| Crystal | System | Method | Remark | Result |
|---|---|---|---|---|
| AlMe3 adsorbed on β-Si3N4(10-10) with 4.5 NH2 and 4.5 NH per nm² | not dissociated, surface concentration 0.76E14 cm-2 | RPBE-D3//r2SCAN+rVV10 | not checked against measurements; counts from the monomer, though the vapour can be largely dimers | adsorption energy (negative if bound) -1.47 eV |
| polar orthorhombic (Pca21) HfO2 with La on 3.12% of the cation sites and Nb on 3.12% of the cation sites | stress-free, one quasi-random Hf30LaNbO64 cell, uniform polarization reversal with oxygen crossing the cation planes, through Pbcm | r2SCAN+rVV10 | not checked against measurements | switching barrier 158.3 meV per formula unit; energy of the reversed state relative to the start, with the dopants left in place 0.6 meV per formula unit; spontaneous polarization (half the charge switched along c) 67.9 μC/cm² |